Compound, Space group, Case, Functional, Remark, Energy of the cheapest swap of two unlike atoms [eV]
Sr2Sn intermetallic, No. 62, elements: metals, r2SCAN+rVV10, another defect is cheaper, 4.22
vanadium iron silicide (VFe3Si2), No. 12, elements: metals, r²SCAN, -, 0.72
Ta3Fe8Al intermetallic, No. 156, -, r²SCAN, -, -0.26
zirconium palladium germanide (ZrPd5Ge), No. 123, -, r²SCAN, -, 2.60
Hf3Ni3Zn2, P63/mcm, -, r²SCAN, -, 0.95
CeNiPb intermetallic, No. 62, elements: metals, r²SCAN, -, 1.36
BSe3Tl3, No. 11, -, r²SCAN, -, 1.58
barium lead phosphide (BaPbP), No. 129, -, r²SCAN, -, 1.85